Computed values

WC gives CuGa$_{3}$P$_{2}$Te$_{2}$ (P$\bar{4}$m2) (remark: doubtful: the gap is so narrow that the bands may be inverted) an electron effective mass of 0.06 electron masses.